Mg2Rh2Zn (space group P4/mbm) by hybrid DFT (HSE06) (remark: doubtful: it includes the strain energy of another functional's geometry) → enthalpy of formation -0.6 eV/atom
chalcopyrite CuBS2, Au on the B site, sublattice concentration 1/8 by PBEsol+D3(BJ) (remark: doubtful) → total spin magnetic moment of the cell 0.397 Bohr magnetons, maximum site-projected spin moment 0.034 Bohr magnetons
YScPd (space group P31m), Ta on the Sc site, sublattice concentration 1/9 by HISS → N(E) within ~0.4 eV of EF 0.723 states/eV per atom
ZrCoGe (space group P4/nmm) by vdW-DF2 → enthalpy of formation -0.5 eV/atom
CaFeNiAs2 (space group I-4m2) by DFT (r2SCAN) (remark: not the ground state) → a-axis length 4.022 Å, unit-cell parameter c 10.51 Å, ρ_calc 5.950 g/cc, mean nearest-neighbour distance 2.525 Å, minimum atomic pair distance r_min 2.366 Å
VO2(R) by MS0 (remark: doubtful: the cell isn't fully relaxed) → N(E) within ~0.4 eV of EF 0.577 states/eV per atom, spin polarisation of the electronic states near the Fermi level 99.99 %, maximum site-projected spin moment 1.129 Bohr magnetons
CaSnP2O8 (space group C2/m), Sb on the Sn site, sublattice concentration 1/4 by N12 → theoretical E_LUMO − E_HOMO 0.205 eV
MoRu4Co (space group P-6m2) by vdW-DF2 → N(E) within ~0.2 eV of EF 1.014 states/eV per atom, spin polarisation of the electronic states near the Fermi level -5.41 %, maximum site-projected spin moment 1.265 Bohr magnetons
FrLuSe2, film with its surfaces parallel to the (11-20) planes, slab thickness of about 8 Å, indexed in the ordered cell, Fr atoms nearest the surface replaced with Cs by hybrid DFT (HSE06) → ionization energy 4.7 eV
Ca6HfO8 (space group Fm-3m) by MACE-MPA-0 (machine-learned potential) → vL (polycrystal) 6.886 km/s, speed of sound (shear waves, polycrystal) 4.090 km/s, Debye temperature ΘD from the average sound velocity 549.4 K
Na4AgI5 (space group R-3m) by HISS → theoretical largest energy gap near the Fermi level 4.222 eV, theoretical E_LUMO − E_HOMO 4.222 eV
Ga2PSb (space group P1), In on the Ga site (site 4 of 6), sublattice concentration 1/12 by TM → theoretical E_LUMO − E_HOMO 0.160 eV
PbCdSn2Se3S (space group Cm) by DFT (PBEsol) (remark: doubtful: the cell and its end members may not have kept one structure) → energy relative to the composition-weighted average of PbCdSn2Se4 and PbCdSn2S4 in their C2/m forms 2.347 meV/atom
SrTaIr2Al (space group I-4m2), neutral Ir vacancy, simulation box of 25 atoms by DFT (r2SCAN) → N(E) within ~0.4 eV of EF 0.670 states/eV per atom
Pb2CdSeTe2 (space group P3m1), (11-20)-oriented surface, film thickness 10.9 Å by r2SCAN+rVV10+SOC → CBM depth below vacuum 4.3 eV
MnNiSn (space group P63/mmc) by TM → N(E) within ~0.2 eV of EF 0.667 states/eV per atom, spin polarisation of the electronic states near the Fermi level -49.42 %, maximum site-projected spin moment 3.493 Bohr magnetons
Hf2NbMn8Al (space group P3m1), Zr on the Hf site (next to 3 Al, 12 Mn and 1 Nb), sublattice concentration 1/6 by optB88-vdW → N(E) within ~0.4 eV of EF 1.229 states/eV per atom, spin polarisation of the electronic states near the Fermi level 2.36 %, total spin magnetic moment of the cell 2.03 Bohr magnetons, maximum site-projected spin moment 0.481 Bohr magnetons
Hf3Co2Si2Ge (space group Cmc21) by SevenNet-0 (machine-learned potential) → mean atomic volume 16 A^3/atom
AgTeSe4 (space group P2/c), (110) surface, 7.9 Å film by DFT (r2SCAN) → N(E) within ~0.2 eV of EF 0.412 states/eV per atom
YRh4Si2 (space group P42/mnm), Al substituting for Si, 1 in 8 by PET-MAD-S 1.6 (machine-learned potential) → substitution energy E_sub 0.7 eV
Cu2MoCl6, 2D form by hybrid DFT (HSE06) (remark: doubtful) → theoretical largest energy gap near the Fermi level 0.772 eV
Na3TaS4 (space group I-42m), (100) surface, 15.4 Å film by HISS → theoretical band gap Eg 3.2 eV
TiCoAl5 (space group P4/mmm) by PET-OMat-S (machine-learned potential) → mean atomic volume 15 A^3/atom
Cd3HgTe4 (space group Amm2), Ag on the Hg site, sublattice concentration 1/4 by hybrid DFT (HSE06) → theoretical largest energy gap near the Fermi level 1.041 eV, theoretical E_LUMO − E_HOMO 0.000 eV [lab value: Cd0.75Hg0.25Te (alloy, F-43m): optical gap = 1.03 eV (film, electrodeposited, annealed at 300 C, optical absorption)]
Ba2LaTaO6 (space group R-3), Pt substituting for Ta, 1 in 4 by DFT (r2SCAN) → a-axis length 6.131 Å, unit-cell parameter c 14.81 Å, ⟨dNN⟩ (dopant site, 6-fold coordination) 1.985 Å, atomic volume change ΔΩ/Ω0 -0.765 %
Na3BrI2 (space group I4/mmm), (110) surface, 9.4 Å film by hybrid DFT (HSE06) → theoretical smallest valence-to-conduction band gap at the same k-point 4.883 eV
CaSc2In3 (space group P4/mmm), La on the Ca site, sublattice concentration 1/4 by HSE12s → N(E) within ~0.4 eV of EF 0.513 states/eV per atom
NbSe2I2 (space group C2/m), 2D form, 1-layer-thick film by HSE06+D3 → ionization energy 5.8 eV
Ca2W2N5 (space group C2/m) by hybrid DFT (HSE06) → N(E) within ~0.2 eV of EF 0.117 states/eV per atom
Ag3Sn (space group I4/mmm), Cd on the Ag site (site 1 of 2), sublattice concentration 1/24 by DFT (r2SCAN) → substitution energy E_sub 0.2 eV
RuInO4 (space group P2/c), (001)-oriented surface, film thickness 10.4 Å by hybrid DFT (HSE06) (remark: not the ground state) → mean nearest-neighbour distance 1.903 Å, film thickness measured between the outermost atomic centers 9.359 Å, minimum atomic pair distance r_min 1.771 Å
CdCl2 (space group R-3m), sheet, 3 layers by SevenNet-l3i5+D3(BJ) (machine-learned potential) → cleavage energy Ecl 0.2 J m⁻²